rev-vdW-DF2 run on the reaction NHNH* → NHN* + H* on Ru(0001) (remark: this method missed its lab check) finished: energy barrier for the surface reaction from the adsorbed initial state = 1.04 eV, ETS relative to the gas-phase reactant = -1.58 eV
RPBE//rev-vdW-DF2 run on the reaction PtCl2(CO)2* → PtCl2(CO)* + CO* on Si-terminated PtSi(011) (axes b < a < c) (remark: a pose with a barely broken bond is lower; it probably has a faster way to split; only an estimate, as no saddle converged; the top lies below the separated reactants or products) finished: energy barrier for the surface reaction from the adsorbed initial state = -0.09 eV